Calculated properties

[PBE] Ge3Bi3Sb2AsSe12, atomically thin sheet (remark: doubtful: the cell and its end members may not have kept one structure): mixing enthalpy ΔH_mix with respect to GeBiSbSe4 and GeBiAsSe4 in the same 2D structure = -2.924 meV/atom
[r²SCAN+rVV10] Ge3Bi3SbAs2Se12, atomically thin sheet (remark: doubtful: it includes the strain energy of another functional's geometry): mixing enthalpy ΔH_mix with respect to GeBiSbSe4 and GeBiAsSe4 in the same 2D structure = -5.219 meV/atom